Simulation summary

formula  space group  method  remark  alloy formation enthalpy from the Pmmm parent compounds Fe3Pt4In and Ni3Pt4In [meV atom⁻¹]
Fe3Ni3Pt8In2  Fmm2  r²SCAN+rVV10  doubtful: it includes the strain energy of another functional's geometry  -48.28